Simulation summary

Fe3V2O8 (space group C2/m) by r2SCAN meta-GGA -> magnetovolume expansion 11.12 %, unit-cell deformation Σ_M between spin-polarised and non-spin-polarised structures 2.15 %
VO (space group R-3) by r2SCAN meta-GGA -> magnetovolume expansion 8.91 %, unit-cell deformation Σ_M between spin-polarised and non-spin-polarised structures 2.05 %